Calculated properties

Within r²SCAN+D4, CaGaAsO [P63mc, no. 186] is found to have a lowest optical phonon at the zone centre (negative if imaginary) of 59.42 cm⁻¹, a mean electronic relative permittivity of 6.891 and a long-wavelength refractive index (mean over directions) of 2.625.